Calculated properties

According to DFT (r2SCAN), AlBNAs (P1) has a density of states within about 0.4 eV of the Fermi level of 0.170 states/eV per atom.
At the DFT (PBE) level, TiSe (Pnma) (remark: doubtful: it includes the strain energy of another functional's geometry) shows a formation energy of -1.10 eV per atom. In experiments on TiSe (phase not stated), the formation enthalpy is -222 kJ/mol (298.15 K, provisional value, uncertainty 42 kJ/mol, phase homogeneity range uncertain, calorimetry).
At the DFT (PBEsol) level, a Mo_W center (next to 10 Si) in W2GeSi3 (Cmmm, #65) (site fraction 1/8) shows a lattice constant a of 6.459 Å, a lattice constant b of 15.81 Å, a lattice constant c of 3.227 Å, a mean distance from the doped site to its 10 nearest neighbours of 2.611 Å and a change in volume per atom of -0.068 %.
At the DFT (PBEsol) level, the (110) face of In (indium metal) (Im-3m, #229) (slab thickness = 10.5 Å) shows a mean distance to the nearest neighbour of 3.175 Å, a distance between the film's outermost nuclei of 7.763 Å and a shortest distance between two atoms of 3.151 Å.
At the DFT (PBEsol) level, Al5Co2 (P6_3/mmc, #194) shows a density of states within about 0.4 eV of the Fermi level of 0.275 states/eV per atom.
According to HSE06@PBE, the (11-20) surface of wurtzite MgSe (P63mc) (6.3 Å film) has an ionization potential of 6.69 eV.
According to DFT (PBE), the (010) face of In3PAsSb (Cm, #8) (slab thickness = 4.4 Å) has a surface energy of 0.35 J/m².
At the DFT (PBEsol) level, the (10-11) face of C (carbon) (R-3, #148) (H-terminated 13.4 Å slab) shows a surface energy relative to the bulk and H2 molecules of -1.591 J/m².
According to r²SCAN+D3(BJ), a 2D form of Janus SnSSe (number of layers: 3) has a cleavage energy of 0.31 J/m².
At the CHGNet 0.3.0+D3(BJ) (machine-learned potential) level, a 2D form of CdCl2-type nickel dichloride (R-3m, #166) (number of layers: 3) shows a cleavage energy of 0.28 J/m².
According to DFT (PBE), Hf4Te3SO20 (Pm, #6) has an energy of mixing from HfSO5 and HfTeO5 in the Pnma structure of 8.171 meV/atom.
According to DFT (PBEsol), Cu substituting for Zn (site 2 of 2) in MgCdZn4O6 (Pmm2) (1 in 8) has a lattice constant a of 3.300 Å, a lattice constant b of 10.02 Å, a lattice constant c of 4.506 Å, a mean distance from the doped site to its 4 nearest neighbours of 1.971 Å and a change in volume per atom of -0.477 %.
According to DFT (PBEsol), the (010) face of NiPtGe2 (P2_1/m, #11) (slab thickness = 7.2 Å) has a work function of 4.76 eV.
According to DFT (PBE), Tl3NSe2S (Cm) (remark: doubtful: the gap is so narrow that the bands may be inverted) has a mean electron effective mass of 0.47 electron masses.
At the DFT (PBE) level, a Ta_Nb center in a sheet of Nb2CS2 (site fraction 1/14) (remark: doubtful) shows a density of states within about 0.4 eV of the Fermi level of 0.267 states/eV per atom.
According to r²SCAN+rVV10, a sheet of tetragonal FeTe (P4/nmm) (2 layers) has a density of states within about 0.2 eV of the Fermi level of 0.522 states/eV per atom, a spin polarisation near the Fermi level of 34.85 % and a largest spin moment on one atom of 2.590 μB.